First-principles data

| crystal | theory | remark | thermochemical threshold energy at 0 K [eV] |
|---|---|---|---|
| gas-phase dissociative ionization e⁻ + Mo(NtBu)2Cl → Mo(NtBu)2 + Cl⁺ + 2 e⁻ | B2GP-PLYP-D3(BJ)//ωB97X-D3(BJ) | not checked against measurements; spin-contaminated; a ground state's spin is unsure | 17.70 |